Compound	Space group	System	Functional	Ionisation potential from a semi-local functional [eV]	E<sub>vac</sub> − E<sub>CBM</sub> (semilocal DFT) [eV]
(10-10) ordered In<sub>0.0625</sub>Ga<sub>0.9375</sub>N surface	#156	against: water	DFT-r2SCAN	5.83	3.69